indium phosphide, point defect O_{i}, charge 0, atom: P with 1 O at 1.58 Å and 3 In at 2.53 to 2.55 Å, 1.6 Å from the defect
functional: r²SCAN
Bader charge of P (ground state): 0.41 e
change in the Bader charge of P (from the perfect crystal): 1.23 e

α-quartz SiO2 (space group P3221), P on Si's site next to S on O's site, charge +1, atom: P with 3 O at 1.53 to 1.55 Å and 1 S at 2.00 Å, part of the defect
functional: r²SCAN
Bader charge of P (ground state): 3.30 e

zinc-blende GaP (space group F-43m), O on P's site, charge -1
functional: r²SCAN
Bader charge of P (mean over 2 atoms 3.8 Å from the defect's centre): -0.81 e
Bader charge of Ga (mean over 2 atoms 4.0 Å from the defect's centre): 0.79 e
Bader charge of P (mean over 3 atoms 4.1 Å from the defect's centre): -0.79 e
Bader charge of P (one atom 4.6 Å from the defect's centre): -0.81 e
Bader charge of P (one atom 4.7 Å from the defect's centre): -0.80 e
Bader charge of Ga (mean over 2 atoms 5.2 Å from the defect's centre): 0.79 e

β-silicon nitride (space group P63/m, #176), P_{Si}–O_{i}, charge -1, atom: P with 1 O at 1.49 Å and 3 N at 1.66 to 1.69 Å, part of the defect
functional: r²SCAN
Bader charge of P (ground state): 3.50 e